Computed values

Within r²SCANh, rock-salt ZnO is found to have a formation energy of -1.6 eV/atom. In experiments on ZnO (zincite, P63mc), the formation enthalpy is -83.7 kcal/mol (298 K).

TaRhSn (space group F-43m) was studied in HSE06, where its calculated lowest direct bandgap equals 2.09 eV.

LaMoN3 (space group R3c) was studied in r2SCAN, where its ρ$_{calc}$ equals 7.00 g/cm³ and its cohesive energy of the solid equals 5.88 eV/atom.

Within r²SCAN+rVV10, Cs$_2$ZnRuC$_6$N$_6$ (space group Fm$\bar{3}$m) is found to have a formation energy of -0.3 eV/atom.